## V_N defect in the interface region of a-Al2O3 on a-Si3N4, 3-coordinated site (all Si) in amorphous Si3N4, 1.2 Å away from interface 2
TASK results
remark: one site in one model; shallow levels aren't counted; the defect moves or rebonds away from this site
stable charge state at the a-Si3N4 VBM: 1 e
stable charge state at the CBM of amorphous Si3N4: -1 e